Computed values

At the LC-ωPBE-D3(BJ)/SMD//B3LYP-D4 level, the aqueous oxidation of the Si-H bond of Si(SiH3)2F-H (a cluster model of silicon) by H2O2 with HF (3 further explicit waters, etchant at 1 mol/L, its parts already together, one-step oxidation) (remark: this method missed its lab check) shows a Gibbs free energy of association of the separated reactants into the reactant complex at 25 °C of 19.1 kJ mol⁻¹, a ΔG‡ vs separated reactants (Si–O and H–O formation, Si–H and O–O cleavage, transfer of 4 H, 25 °C) of 120.5 kJ mol⁻¹ and a ΔG(separated reactants → product complex) at 25 °C of -427.8 kJ mol⁻¹.
At the ωB97M-V/SMD//B3LYP-D4 level, the aqueous cleavage of the Si-F bond of SiF3-F by NH3 (3 further explicit waters, etchant at 1 mol/L, associative path) (remark: this method missed its lab check) shows a Gibbs free energy of association of the separated reactants into the reactant complex at 25 °C of 31.3 kJ mol⁻¹, a ΔG for forming the first intermediate, an adduct, from the separate reactants at 25 °C of -65.6 kJ mol⁻¹, a ΔG‡ of TS2 (2 H transfers) measured from the separated reactants at 25 °C of -12.4 kJ mol⁻¹, a ΔG of the second intermediate vs. separated reactants (adduct, 25 °C) of -12.6 kJ mol⁻¹, a ΔG‡ for Si-N bond formation via TS3 measured from the separated reactants at 25 °C of 7.9 kJ mol⁻¹ and a free energy of adduct intermediate IM3 with respect to the isolated reactants at 25 °C of -52.3 kJ mol⁻¹.
According to PBE0-D3(BJ)/SMD//B3LYP-D4, HF-induced splitting of Ga(OH)F(H2O)-OGa(OH)2(H2O) (Ga2O3 model cluster) at its Ga–O bond with H3O⁺ as co-reactant under aqueous conditions (3 additional explicit water molecules, 1 M preassociated etchant, incoming ligand binds to the metal first) (remark: this method missed its lab check; includes the metal's uptake of water; the metal may hold too few waters; forms with a further bridge, which can be much lower, were left out) has a Gibbs free energy of association of the separated reactants into the reactant complex at 25 °C of -36.6 kJ mol⁻¹, a free energy of the Ga–F bond-forming transition state TS1 relative to the isolated reactants at 25 °C of -15.4 kJ mol⁻¹, a ΔG(separated reactants → intermediate) at 25 °C, with the bond still intact and a new ligand other than water on the metal of -58.1 kJ mol⁻¹, a G(TS2) − G(separated reactants) for Ga–O bond breaking with H transfer at 25 °C of -19.2 kJ mol⁻¹ and a ΔG(separated reactants → product complex) at 25 °C of -38.8 kJ mol⁻¹.
At the r2SCAN-D4/SMD//B3LYP-D4 level, aqueous Si-N scission of Si(OH)3-N(SiH3)2 (SiN cluster model) by 2 HF (3 additional explicit water molecules, 1 M preassociated etchant, associative pathway) (remark: this method missed its lab check) shows a Gibbs free energy of association of the separated reactants into the reactant complex at 25 °C of 20.2 kJ mol⁻¹, a free energy of the Si–F bond-forming transition state TS1 relative to the isolated reactants at 25 °C of 61.3 kJ mol⁻¹, a ΔG for forming the first intermediate, an adduct, from the separate reactants at 25 °C of 31.4 kJ mol⁻¹, a ΔG of the second intermediate vs. separated reactants (adduct, 25 °C) of 22.2 kJ mol⁻¹, a ΔG(separated reactants → H-transfer TS3) at 25 °C of 46.6 kJ mol⁻¹ and a free energy of adduct intermediate IM3 with respect to the isolated reactants at 25 °C of 33.7 kJ mol⁻¹.
According to LC-ωPBE-D3(BJ)/SMD//B3LYP-D4, the splitting of the Si–N linkage of Si(OSiH3)3-NHSiH3 (a molecular model of silicon oxynitride) by a molecule of H3PO4 in aqueous media (with 3 extra explicit water molecules and 1 M etchant, via an associative route) (remark: this method missed its lab check) has a Gibbs free energy of association of the separated reactants into the reactant complex at 25 °C of 26.6 kJ mol⁻¹, a free energy of the Si–O bond-forming transition state TS1 relative to the isolated reactants at 25 °C of 52.5 kJ mol⁻¹, a G(adduct intermediate) − G(separated reactants) at 25 °C of 10.3 kJ mol⁻¹, a G(TS2) − G(separated reactants) for the Si–N bond-breaking step at 25 °C of 19.4 kJ mol⁻¹ and a ΔG(separated reactants → product complex) at 25 °C of -20.5 kJ mol⁻¹.
At the ωB97M-V/SMD//B3LYP-D4 level, the aqueous cleavage of the Si-N bond of SiH-NH at a corner of the cage Si4(NH)6, whose other corners bear H (a cluster model of silicon nitride) by water (associative reaction in pure water with 3 more waters included explicitly) (remark: this method missed its lab check) shows a Gibbs free energy of association of the separated reactants into the reactant complex at 25 °C of 10.7 kJ mol⁻¹, a ΔG‡(TS1) vs. separated reactants (Si–O formation + H transfer, 25 °C) of 79.4 kJ mol⁻¹, a G(adduct intermediate) − G(separated reactants) at 25 °C of 34.9 kJ mol⁻¹, a G(TS2) − G(separated reactants) for the Si–N bond-breaking step at 25 °C of 35.0 kJ mol⁻¹ and a ΔG(separated reactants → product complex) at 25 °C of -93.6 kJ mol⁻¹.
At the ωB97M-V/C-PCM//B3LYP-D4 level, the Sn(OH)3-NHSn(OH)3 + HF2⁻ reaction in water (Sn–N cleavage, cluster model of an oxidized Sn nitride surface) (3 additional explicit water molecules, 1 M etchant, pathway in which the metal first binds the incoming group) (remark: this method missed its lab check; includes the metal's uptake of water; the metal may hold too few waters; forms with a further bridge, which can be much lower, were left out) shows a Gibbs free energy of association of the separated reactants into the reactant complex at 25 °C of -114.0 kJ mol⁻¹, a ΔG‡(TS1) vs. separated reactants (Sn–F formation + H transfer, 25 °C) of -100.5 kJ mol⁻¹, a G_rel of the 1st intermediate (intact bond, new metal-bound group other than H2O, T = 25 °C, referenced to separated reactants) of -147.1 kJ mol⁻¹, a ΔG(TS2, Sn–F formation + H transfer) vs. separated reactants at 25 °C of -81.6 kJ mol⁻¹, a Gibbs energy of the 2nd intermediate with respect to the infinitely separated reactants at 25 °C (bond retained, new group other than water coordinated to the metal) of -143.5 kJ mol⁻¹ and a Gibbs energy ΔG of the Sn–N bond-breaking transition state TS3 at 25 °C referenced to infinitely separated reactants of -93.6 kJ mol⁻¹.
At the PBE0-D3(BJ)/SMD//B3LYP-D4 level, the aqueous cleavage of the Si-O bond of Si(OSiH3)2(CH3)-OSiH3 (a cluster model of a low-k organosilicate) by water (helped by NH4⁺) (with 3 extra explicit water molecules and 1 M etchant, via an associative route) (remark: this method missed its lab check) shows a Gibbs free energy of association of the separated reactants into the reactant complex at 25 °C of 29.9 kJ mol⁻¹, a ΔG‡(TS1) relative to separated reactants (Si–O formation + 2 H transfers, 25 °C) of 113.3 kJ mol⁻¹, a G(adduct intermediate) − G(separated reactants) at 25 °C of 102.4 kJ mol⁻¹ and a ΔG(separated reactants → product complex) at 25 °C of 35.0 kJ mol⁻¹.
According to r2SCAN-D4/SMD//B3LYP-D4, the rupture of the Si–N linkage of Si(NHSiH3)2(NH2)–NHSiH3 (a molecular model of silicon nitride) on reaction with the F⁻ ion in water (with 3 extra explicit water molecules and 1 M etchant, via an associative route) (remark: this method missed its lab check) has a Gibbs free energy of association of the separated reactants into the reactant complex at 25 °C of 15.1 kJ mol⁻¹, a free energy of the Si–F bond-forming transition state TS1 relative to the isolated reactants at 25 °C of 46.8 kJ mol⁻¹, a ΔG for forming the first intermediate, an adduct, from the separate reactants at 25 °C of 32.3 kJ mol⁻¹, a Gibbs free energy change from the isolated reactants to the second transition state (hydrogen transfer) at 25 °C of 53.7 kJ mol⁻¹, a ΔG of the second intermediate vs. separated reactants (adduct, 25 °C) of 56.8 kJ mol⁻¹ and a Gibbs energy ΔG of the Si–N bond-breaking transition state TS3 at 25 °C referenced to infinitely separated reactants of 69.8 kJ mol⁻¹.
According to ωB97M-V/SMD//B3LYP-D4, cleavage of the Si–C bond in SiF3-CH3, a molecular model of low-k organosilicate glass, by the HF2⁻ ion in water (with 4 extra explicit water molecules and 1 M etchant, via an associative route) (remark: this method missed its lab check) has a Gibbs free energy of association of the separated reactants into the reactant complex at 25 °C of 28.3 kJ mol⁻¹, a free energy of the Si–F bond-forming transition state TS1 relative to the isolated reactants at 25 °C of 32.5 kJ mol⁻¹, a ΔG for forming the first intermediate, an adduct, from the separate reactants at 25 °C of 1.9 kJ mol⁻¹, a ΔG(TS2, Si–F formation + H transfer) vs. separated reactants at 25 °C of 27.5 kJ mol⁻¹, a ΔG of the second intermediate vs. separated reactants (adduct, 25 °C) of 24.1 kJ mol⁻¹ and a Gibbs energy of the third transition state relative to the separated reactants (Si-C breaks and 3 H transfers, 25 °C) of 107.6 kJ/mol.
At the ωB97M-V/SMD//B3LYP-D4 level, the aqueous cleavage of the Si-N bond of Si(SiH3)(NH2)2-NHSiH3 (a cluster model of silicon-rich nitride) by water (helped by H3PO4) (with 3 extra explicit water molecules and 1 M etchant, via an associative route) (remark: this method missed its lab check) shows a Gibbs free energy of association of the separated reactants into the reactant complex at 25 °C of -4.9 kJ mol⁻¹, a free energy of the Si–O bond-forming transition state TS1 relative to the isolated reactants at 25 °C of 24.7 kJ mol⁻¹, a ΔG for forming the first intermediate, an adduct, from the separate reactants at 25 °C of -0.2 kJ mol⁻¹, a ΔG‡ of TS2 (2 H transfers) measured from the separated reactants at 25 °C of 4.0 kJ mol⁻¹, a ΔG of the second intermediate vs. separated reactants (adduct, 25 °C) of -50.3 kJ mol⁻¹ and a ΔG(separated reactants → H-transfer TS3) at 25 °C of -4.2 kJ mol⁻¹.
At the ωB97M-V/SMD//B3LYP-D4 level, the wet-etch step in which aqueous F⁻ breaks the Ta-N bond of TaO(OH)2-NHTaO(OH)2 (a surface cluster model of surface-oxidized tantalum nitride) (3 additional explicit water molecules, 1 M etchant, pathway in which the metal first binds the incoming group) (remark: this method missed its lab check; includes the metal's uptake of water; the metal may hold too few waters; forms with a further bridge, which can be much lower, were left out) shows a Gibbs free energy of association of the separated reactants into the reactant complex at 25 °C of -71.9 kJ mol⁻¹, a ΔG‡(TS1) vs. separated reactants (Ta–F formation + H transfer, 25 °C) of -60.0 kJ mol⁻¹, a ΔG(separated reactants → intermediate) at 25 °C, with the bond still intact and a new ligand other than water on the metal of -148.6 kJ mol⁻¹, a G(TS2) − G(separated reactants) for the Ta–N bond-breaking step at 25 °C of -99.0 kJ mol⁻¹ and a ΔG(separated reactants → product complex) at 25 °C of -167.8 kJ mol⁻¹.
At the LC-ωPBE-D3(BJ)/SMD//B3LYP-D4 level, the aqueous oxidation of the Si-H bond of Si(OSiH3)(SiH3)2-H (a cluster model of silicon's native oxide) by H2O2 (multistep oxidation in 1 M etchant with 3 extra explicit solvent waters) (remark: this method missed its lab check) shows a Gibbs free energy of association of the separated reactants into the reactant complex at 25 °C of 31.7 kJ mol⁻¹, a G(adduct intermediate) − G(separated reactants) at 25 °C of 78.7 kJ mol⁻¹, a TS2 free energy relative to the sum of the isolated reactants (H-O forms as Si-H and O-O break with H transfer, T = 25 °C) of 144.4 kJ mol⁻¹ and a ΔG(separated reactants → product complex) at 25 °C of -418.6 kJ mol⁻¹.
According to r2SCAN-D4/SMD//B3LYP-D4, aqueous-phase Si–C scission by HF in the Si(CH2SiH3)F2-CH2SiH3 cluster model of SiC or SiCO (with 3 extra explicit water molecules and 1 M etchant, via an associative route) (remark: this method missed its lab check) has a Gibbs free energy of association of the separated reactants into the reactant complex at 25 °C of 31.3 kJ mol⁻¹, a ΔG‡(TS1) vs. separated reactants (Si–F formation + H transfer, 25 °C) of 39.8 kJ mol⁻¹, a G(adduct intermediate) − G(separated reactants) at 25 °C of 38.5 kJ mol⁻¹, a G_rel of TS2 (Si–C scission + 2 H transfers, 25 °C, zero at isolated reactants) of 142.4 kJ mol⁻¹ and a ΔG(separated reactants → product complex) at 25 °C of -52.5 kJ mol⁻¹.
According to ωB97M-V/SMD//B3LYP-D4, the aqueous cleavage of the B-O bond of B(OH)2-OSi(OH)3 (a cluster model of borosilicate glass) by H2SO4 (3 further explicit waters, etchant at 1 mol/L, its parts already together, associative path) (remark: this method missed its lab check) has a Gibbs free energy of association of the separated reactants into the reactant complex at 25 °C of 19.1 kJ mol⁻¹, a ΔG‡(TS1) relative to separated reactants (B–O formation + 2 H transfers, 25 °C) of 59.8 kJ mol⁻¹, a ΔG for forming the first intermediate, an adduct, from the separate reactants at 25 °C of 34.0 kJ mol⁻¹, a ΔG‡ of TS2 (2 H transfers) measured from the separated reactants at 25 °C of 48.1 kJ mol⁻¹, a ΔG of the second intermediate vs. separated reactants (adduct, 25 °C) of 47.8 kJ mol⁻¹ and a Gibbs energy ΔG of the B–O bond-breaking transition state TS3 at 25 °C referenced to infinitely separated reactants of 56.8 kJ mol⁻¹.
According to ωB97M-V/C-PCM//B3LYP-D4, the Ge–H oxidation reaction between the germanium model cluster GeH(GeH3)2-H and Cl2 in water (3 further explicit waters, etchant at 1 mol/L) (remark: this method missed its lab check) has a Gibbs free energy of association of the separated reactants into the reactant complex at 25 °C of 58.4 kJ mol⁻¹ and a ΔG(separated reactants → product complex) at 25 °C of -262.1 kJ mol⁻¹.
At the r2SCAN-D4/SMD//B3LYP-D4 level, the aqueous cleavage of the Si-N bond of Si(NH2)2F-NH2 (a cluster model of silicon nitride) by water (helped by H3PO4) (3 further explicit waters, etchant at 1 mol/L, associative path) (remark: this method missed its lab check) shows a Gibbs free energy of association of the separated reactants into the reactant complex at 25 °C of -2.0 kJ mol⁻¹, a free energy of the Si–O bond-forming transition state TS1 relative to the isolated reactants at 25 °C of 11.1 kJ mol⁻¹, a ΔG for forming the first intermediate, an adduct, from the separate reactants at 25 °C of -21.2 kJ mol⁻¹, a ΔG of the second intermediate vs. separated reactants (adduct, 25 °C) of -8.5 kJ mol⁻¹, a ΔG‡ of TS2 (2 H transfers) measured from the separated reactants at 25 °C of -18.2 kJ mol⁻¹ and a free energy of adduct intermediate IM3 with respect to the isolated reactants at 25 °C of -80.9 kJ mol⁻¹.
According to LC-ωPBE-D3(BJ)/SMD//B3LYP-D4, Si–O bond cleavage in the zirconium silicate cluster model Si(OH)3–OZr(OH)3 by F⁻ in aqueous solution (with 3 extra explicit water molecules and 1 M etchant, via an associative route) (remark: this method missed its lab check; includes the metal's uptake of water; the metal may hold too few waters; forms with a further bridge, which can be much lower, were left out) has a Gibbs free energy of association of the separated reactants into the reactant complex at 25 °C of -34.1 kJ mol⁻¹, a free energy of the Si–F bond-forming transition state TS1 relative to the isolated reactants at 25 °C of 39.9 kJ mol⁻¹, a G(adduct intermediate) − G(separated reactants) at 25 °C of 1.6 kJ mol⁻¹, a G(TS2) − G(separated reactants) for the Si–O bond-breaking step at 25 °C of 26.7 kJ mol⁻¹ and a ΔG(separated reactants → product complex) at 25 °C of 2.1 kJ mol⁻¹.
According to ωB97M-V/SMD//B3LYP-D4, aqueous-phase Si–H bond breaking induced by F⁻ in the Si(SiH3)F2–H cluster representing Si (with 3 extra explicit water molecules and 1 M etchant, via an associative route) (remark: this method missed its lab check) has a Gibbs free energy of association of the separated reactants into the reactant complex at 25 °C of 35.4 kJ mol⁻¹, a Gibbs energy of the first transition state relative to the separated reactants (Si-F forms and Si-O forms, 25 °C) of 77.5 kJ/mol, a G(adduct intermediate) − G(separated reactants) at 25 °C of 12.9 kJ mol⁻¹, a Gibbs free energy of TS2 (Si–H cleavage and 3 H transfers) relative to the separated reactants at 25 °C of 71.4 kJ mol⁻¹ and a ΔG(separated reactants → product complex) at 25 °C of -107.5 kJ mol⁻¹.
According to LC-ωPBE-D3(BJ)/SMD//B3LYP-D4, the aqueous cleavage of the Si-N bond of Si(NH2)2(OH)-NHSiH3 (a cluster model of silicon nitride) by H3PO4 with H3O⁺ (3 further explicit waters, etchant at 1 mol/L, its parts already together, associative path) (remark: this method missed its lab check) has a Gibbs free energy of association of the separated reactants into the reactant complex at 25 °C of -40.2 kJ mol⁻¹, a free energy of the Si–O bond-forming transition state TS1 relative to the isolated reactants at 25 °C of -34.8 kJ mol⁻¹, a ΔG for forming the first intermediate, an adduct, from the separate reactants at 25 °C of -104.5 kJ mol⁻¹, a Gibbs free energy change from the isolated reactants to the second transition state (hydrogen transfer) at 25 °C of -59.1 kJ mol⁻¹, a ΔG of the second intermediate vs. separated reactants (adduct, 25 °C) of -79.0 kJ mol⁻¹ and a ΔG(separated reactants → H-transfer TS3) at 25 °C of -65.5 kJ mol⁻¹.
At the ωB97M-V/SMD//B3LYP-D4 level, the aqueous reaction Si(NH2)2F-NHSiH3 + OH⁻ (Si–N scission, SiN_x cluster model) (with 4 extra explicit water molecules and 1 M etchant, via an associative route) (remark: this method missed its lab check) shows a Gibbs free energy of association of the separated reactants into the reactant complex at 25 °C of 23.9 kJ mol⁻¹, a free energy of the Si–O bond-forming transition state TS1 relative to the isolated reactants at 25 °C of 52.6 kJ mol⁻¹, a ΔG for forming the first intermediate, an adduct, from the separate reactants at 25 °C of -14.2 kJ mol⁻¹, a Gibbs free energy change from the isolated reactants to the second transition state (hydrogen transfer) at 25 °C of 22.7 kJ mol⁻¹, a ΔG of the second intermediate vs. separated reactants (adduct, 25 °C) of 20.5 kJ mol⁻¹ and a ΔG(separated reactants → product complex) at 25 °C of -32.2 kJ mol⁻¹.
According to r2SCAN-D4/SMD//B3LYP-D4, the aqueous oxidation of the Si-Si bond of SiH2F-SiH3 (a cluster model of silicon) by H2O2 (3 further explicit waters, etchant at 1 mol/L, multistep oxidation) (remark: this method missed its lab check) has a Gibbs free energy of association of the separated reactants into the reactant complex at 25 °C of 22.3 kJ mol⁻¹, a ΔG‡(TS1) relative to separated reactants (Si–O formation + 2 H transfers, 25 °C) of 34.0 kJ mol⁻¹, a G(adduct intermediate) − G(separated reactants) at 25 °C of 30.2 kJ mol⁻¹, a Gibbs energy of the second transition state relative to the separated reactants (2 Si-O bonds form, Si-Si breaks, O-O breaks and 2 H transfers, 25 °C) of 38.5 kJ/mol and a ΔG(separated reactants → product complex) at 25 °C of -499.8 kJ mol⁻¹.
According to PBE0-D3(BJ)/SMD//B3LYP-D4, the aqueous cleavage of the Sn-O bond of Sn(OH)3-OGa(OH)2(H2O) (a cluster model of an oxide of In, Ga, Zn or Sn, such as IGZO or ITO) by HF with H3O⁺ (3 additional explicit water molecules, 1 M preassociated etchant, incoming ligand binds to the metal first) (remark: this method missed its lab check; includes the metal's uptake of water; the metal may hold too few waters; forms with a further bridge, which can be much lower, were left out) has a Gibbs free energy of association of the separated reactants into the reactant complex at 25 °C of -75.2 kJ mol⁻¹, a free energy of the Sn–F bond-forming transition state TS1 relative to the isolated reactants at 25 °C of -40.8 kJ mol⁻¹, a G_rel of the 1st intermediate (intact bond, new metal-bound group other than H2O, T = 25 °C, referenced to separated reactants) of -107.1 kJ mol⁻¹, a Gibbs energy of the 2nd intermediate with respect to the infinitely separated reactants at 25 °C (bond retained, new group other than water coordinated to the metal) of -59.1 kJ mol⁻¹, a Gibbs energy ΔG of the Sn–O bond-breaking transition state TS3 at 25 °C referenced to infinitely separated reactants of -59.8 kJ mol⁻¹ and a ΔG(separated reactants → product complex) at 25 °C of -101.0 kJ mol⁻¹.
At the ωB97M-V/C-PCM//B3LYP-D4 level, the Ge(OH)3-NHGe(OH)3 + HF2⁻ reaction in water (Ge–N cleavage, cluster model of an oxidized Ge nitride surface) (with 3 extra explicit water molecules and 1 M etchant, via an associative route) (remark: this method missed its lab check) shows a Gibbs free energy of association of the separated reactants into the reactant complex at 25 °C of 34.2 kJ mol⁻¹, a ΔG for forming the first intermediate, an adduct, from the separate reactants at 25 °C of -7.5 kJ mol⁻¹, a Gibbs free energy change from the isolated reactants to the second transition state (hydrogen transfer) at 25 °C of 20.3 kJ mol⁻¹, a ΔG of the second intermediate vs. separated reactants (adduct, 25 °C) of -20.0 kJ mol⁻¹, a Gibbs energy ΔG of the Ge–N bond-breaking transition state TS3 at 25 °C referenced to infinitely separated reactants of 5.9 kJ mol⁻¹ and a ΔG(separated reactants → product complex) at 25 °C of -13.3 kJ mol⁻¹.
At the PBE0-D3(BJ)/SMD//B3LYP-D4 level, aqueous Si–N bond cleavage in Si(NHSiH3)3-NH2 (Si3N4 cluster model) by H2O with the assistance of HF (with 3 extra explicit water molecules and 1 M etchant, via an associative route) (remark: this method missed its lab check) shows a Gibbs free energy of association of the separated reactants into the reactant complex at 25 °C of -7.3 kJ mol⁻¹, a ΔG‡(TS1) vs. separated reactants (Si–O formation + H transfer, 25 °C) of 43.8 kJ mol⁻¹, a G(adduct intermediate) − G(separated reactants) at 25 °C of 12.1 kJ mol⁻¹ and a ΔG(separated reactants → product complex) at 25 °C of -64.0 kJ mol⁻¹.
At the ωB97M-V/C-PCM//B3LYP-D4 level, the aqueous cleavage of the Si-O bond of Si(OH)2F-OSi(OH)3 (a cluster model of SiO2) by water (helped by H2PO4⁻) (3 further explicit waters, etchant at 1 mol/L, associative path) (remark: this method missed its lab check) shows a Gibbs free energy of association of the separated reactants into the reactant complex at 25 °C of -28.4 kJ mol⁻¹, a free energy of the Si–O bond-forming transition state TS1 relative to the isolated reactants at 25 °C of 18.6 kJ mol⁻¹, a ΔG for forming the first intermediate, an adduct, from the separate reactants at 25 °C of 6.8 kJ mol⁻¹, a ΔG of the second intermediate vs. separated reactants (adduct, 25 °C) of 16.7 kJ mol⁻¹, a ΔG(separated reactants → H-transfer TS3) at 25 °C of 40.4 kJ mol⁻¹ and a free energy of adduct intermediate IM3 with respect to the isolated reactants at 25 °C of 30.1 kJ mol⁻¹.
At the r2SCAN-D4/SMD//B3LYP-D4 level, the SiF3-NHSiH3 + H2SO4 reaction in water (Si–N bond breaking, silicon nitride cluster model) (3 additional explicit water molecules, 1 M preassociated etchant, associative pathway) (remark: this method missed its lab check) shows a Gibbs free energy of association of the separated reactants into the reactant complex at 25 °C of 29.0 kJ mol⁻¹, a free energy of the Si–O bond-forming transition state TS1 relative to the isolated reactants at 25 °C of 40.0 kJ mol⁻¹, a ΔG for forming the first intermediate, an adduct, from the separate reactants at 25 °C of 30.8 kJ mol⁻¹, a Gibbs free energy change from the isolated reactants to the second transition state (hydrogen transfer) at 25 °C of 29.0 kJ mol⁻¹, a ΔG of the second intermediate vs. separated reactants (adduct, 25 °C) of -4.1 kJ mol⁻¹ and a ΔG(separated reactants → product complex) at 25 °C of -37.2 kJ mol⁻¹.
At the DLPNO-CCSD(T)/CBS//B3LYP-D4 plus ωB97M-V/SMD solvation level, the aqueous cleavage of the Si-Si bond of SiH(OH)-SiH2 in the ring SiH(OH)(SiH2)3 (a cluster model of amorphous silicon) by F⁻ (with 3 extra explicit water molecules and 1 M etchant, via an associative route) (remark: this method missed its lab check) shows a Gibbs free energy of association of the separated reactants into the reactant complex at 25 °C of 21.3 kJ mol⁻¹, a free energy of the Si–F bond-forming transition state TS1 relative to the isolated reactants at 25 °C of 41.9 kJ mol⁻¹, a ΔG for forming the first intermediate, an adduct, from the separate reactants at 25 °C of 21.6 kJ mol⁻¹, a Gibbs free energy of the second intermediate (bond cleaved, new group on the central atom) relative to the separated reactants at 25 °C of -3.6 kJ mol⁻¹, a ΔG(separated reactants → H-transfer TS3) at 25 °C of 8.4 kJ mol⁻¹ and a ΔG(separated reactants → product complex) at 25 °C of -103.2 kJ mol⁻¹.
According to ωB97M-V/C-PCM//B3LYP-D4, Si–N bond cleavage in the silicon oxynitride cluster model Si(OSiH3)2(OH)-NHSiH3 by HF2⁻ in aqueous solution (with 3 extra explicit water molecules and 1 M etchant, via an associative route) (remark: this method missed its lab check) has a Gibbs free energy of association of the separated reactants into the reactant complex at 25 °C of 17.8 kJ mol⁻¹, a free energy of the Si–F bond-forming transition state TS1 relative to the isolated reactants at 25 °C of 65.0 kJ mol⁻¹, a G(adduct intermediate) − G(separated reactants) at 25 °C of 17.4 kJ mol⁻¹, a G(TS2) − G(separated reactants) for the Si–N bond-breaking step at 25 °C of 18.5 kJ mol⁻¹ and a ΔG(separated reactants → product complex) at 25 °C of -6.1 kJ mol⁻¹.
At the LC-ωPBE-D3(BJ)/SMD//B3LYP-D4 level, the reaction in water in which HO2⁻ retains its O–O bond while cleaving the Ti–O bond of a Ti(OH)3-OTi(OH)3 cluster used to model TiO2 (3 additional explicit water molecules, 1 M etchant, pathway in which the metal first binds the incoming group) (remark: this method missed its lab check; includes the metal's uptake of water; the metal may hold too few waters; forms with a further bridge, which can be much lower, were left out) shows a Gibbs free energy of association of the separated reactants into the reactant complex at 25 °C of -42.2 kJ mol⁻¹, a free energy of the Ti–O bond-forming transition state TS1 relative to the isolated reactants at 25 °C of -22.5 kJ mol⁻¹, a G_rel of the 1st intermediate (intact bond, new metal-bound group other than H2O, T = 25 °C, referenced to separated reactants) of -27.0 kJ mol⁻¹, a Gibbs free energy change from the isolated reactants to the second transition state (hydrogen transfer) at 25 °C of -20.5 kJ mol⁻¹, a Gibbs energy of the 2nd intermediate with respect to the infinitely separated reactants at 25 °C (bond retained, new group other than water coordinated to the metal) of -45.2 kJ mol⁻¹ and a Gibbs free energy at 25 °C of the 3rd activated complex (Ti-O bond making plus 2 hydrogen transfers) minus that of the isolated reactants of -45.4 kJ mol⁻¹.
According to ωB97M-V/C-PCM//B3LYP-D4, the aqueous oxidation of the Si-Si bond of Si(OSiH3)(SiH3)(OH)-SiH3 (a cluster model of silicon with oxygen) by H2O2 (multistep oxidation in 1 M etchant with 3 extra explicit solvent waters) (remark: this method missed its lab check) has a Gibbs free energy of association of the separated reactants into the reactant complex at 25 °C of 27.2 kJ mol⁻¹, a ΔG‡(TS1) relative to separated reactants (Si–O formation + 3 H transfers, 25 °C) of 81.3 kJ mol⁻¹, a G(adduct intermediate) − G(separated reactants) at 25 °C of 64.3 kJ mol⁻¹, a ΔG(isolated reactants → TS2) at 25 °C (Si-O formation, Si-Si and O-O cleavage and 3 H transfers in TS2) of 98.5 kJ mol⁻¹ and a ΔG(separated reactants → product complex) at 25 °C of -528.8 kJ mol⁻¹.
According to ωB97M-V/SMD//B3LYP-D4, the hydrolytic cleavage of the Ge-Ge bond of Ge(GeH3)F2-GeH3 in liquid water (cluster model for Ge) (3 additional explicit water molecules, pure water, direct pathway without an adduct) (remark: this method missed its lab check) has a Gibbs free energy of association of the separated reactants into the reactant complex at 25 °C of 22.8 kJ mol⁻¹, a free-energy barrier from the infinitely separated reactants to the first TS at 25 °C (Ge–O bond formation, Ge–Ge bond rupture and H transfer) of 143.7 kJ mol⁻¹, a Gibbs free energy change from the separated reactants to the bond-cleaved intermediate bearing a new group on the central atom at 25 °C of 133.4 kJ mol⁻¹ and a ΔG(separated reactants → product complex) at 25 °C of 6.1 kJ mol⁻¹.